Computed values

| crystal | symmetry | theory | bulk modulus [GPa] |
|---|---|---|---|
| AsCoMn | Pnma | r2SCAN | 91 |
| InLa₅Se₄ | I4/m | r2SCAN+rVV10 | 66 |
| AuBrF6 | P21 | r2SCAN+rVV10 | 17 |
| Au₂InRh | P4/mmm | r2SCAN | 161 |
| InS₂Se₃Y₆ | C2/m | r2SCAN | 77 |
| BPt₄ | R3̄m | r2SCAN | 244 |
| LaMg₄Pd₂ | P4₂/mnm | r2SCAN | 62 |
| CoIrLaO₆ | P312 | r2SCAN+U | 146 |
| CeCuSn | P6₃mc | r2SCAN | 68 |
| gamma-Ba₄O₉Ta₂ | P6₃/m | r2SCAN | 83 |
| InPdSc₂ | P4/mmm | r2SCAN | 90 |
| CoCuSi₂Zr | I4̄m2 | r2SCAN | 169 |
| MgHfZnIn | Pmmm | r2SCAN | 88 |
| Al₂BLaOs₂ | P4/mmm | r2SCAN | 156 |
| B₄RuY | Pbam | r2SCAN | 231 |
| Y₅Zr₄ | I4/mmm | r2SCAN | 53 |